Calculated properties

When the reaction Ni(iPr-amd)2* → Ni(CH3CH(CH2)NC(CH3)NCH(CH3)CH3)(iPr-amd)* + H* on Al/Ni-terminated NiAl(110) precovered with 8.5 H per nm² (1.64 nm² cell, iPr-amd: N,N'-diisopropylacetamidinate) is calculated with optB88-vdW//rev-vdW-DF2 (remark: the same calculation in rev-vdW-DF2 missed its lab check on clean surfaces' barriers), the activation barrier from the adsorbed reactant is 1.35 eV.
When the gas-phase dissociative ionization e⁻ + CH2FCH=CH2 → allyl + F⁺ + 2 e⁻ (parent molecule: 3-fluoropropene, allyl: allyl radical) is calculated with B2GP-PLYP-D3(BJ)//ωB97X-D3(BJ) (remark: this method's mean absolute error is over its lab check's limit), the thermochemical threshold energy at 0 K is 21.46 eV.
When Si-N bond scission by aqueous NH₃ in Si(NHSiH₃)₂F-NHSiH₃ (a model cluster for Si3N4) (explicit solvation by 3 further H2O, 1 mol dm⁻³ etchant, by an associative mechanism) is calculated with LC-ωPBE-D3(BJ)/SMD//B3LYP-D4 (remark: this method missed its lab check), the Gibbs energy of the third intermediate relative to the separated reactants (adduct, 25 °C) is 47.9 kJ/mol, the Gibbs energy of the fourth transition state relative to the separated reactants (Si-N breaks, 25 °C) is 65.6 kJ/mol and the Gibbs energy of the product complex relative to the separated reactants (25 °C) is 2.9 kJ/mol.
When hydroxylated MgO(111), with 13.1 bridging OH per nm², after adsorbing 2.2 HF per nm² (0.92 nm² cell) is calculated with r²SCAN+rVV10 (remark: a rebuilt layer, which a real surface needn't reach; from a provisional projection), the mean F-Mg ICOHP (added F bonded to 3 Mg) is -1.18 eV and the mean F-Mg bond order ICOBI (added F bonded to 3 Mg) is 0.09.
We ran r²SCAN+rVV10 on the reaction Si-O + HF → Si-F + H-O of one molecule with one Si-O bond in densified SiO₂ glass (attack on Si bonded to 4 O, cleaving one typical 1.63 Å bond to O that bridges 2 Si at 148°) (remark: barely checked against measurements; the glass is a bond-switching model; probably about 0.2 eV too low, to judge by coupled cluster on molecules) and found that its transition-state energy (relative to the free gas and the empty glass) is 1.02 eV and its activation barrier (from the molecule's lowest state beside the bond) is 0.39 eV.
We ran HISS on O vacancy near the amorphous HfO₂/amorphous Al₂O₃ interface (3.1 Å from interface 2 in a-Al₂O₃, coordinated by 3 Al, EF at the a-HfO₂ VBM, chemical potential referenced to O₂ molecules) (remark: one site in one model; the defect moves or rebonds away from this site; not converged with the cell's size; a lower structure may be missing; not checked against measurements) and found that its formation energy (charge +2) is -2.50 eV.
We ran LAK on r²SCAN geometries on an In atom (bonded to 6 O; 3.77 Å from the defect) at an O vacancy holding one H (charge +1; as H on metal; the missing O was bonded to 2 In and 2 Ga; nearest metals Ga at 1.8 Å, Ga at 2.0 Å, In at 2.3 Å, In at 2.4 Å and Ga at 3.4 Å) in amorphous phase of In-Ga-Zn-O with 4:1:1 cation stoichiometry (remark: such values missed their lab check, which had only other elements; a learned potential made the glass) and found that its quadrupole coupling C_Q of ¹¹⁵In is -188 MHz.
We ran DFT (PBEsol) on a molybdenum-electrode MIM stack, Mo(110)/a-Al₂O₃/Mo(110) (interface #2) (remark: one small model of the interface; the same calculation in HSE06 failed its lab check on electron barriers) and found that its hole barrier from the Fermi level to the oxide's VBM is 2.63 eV.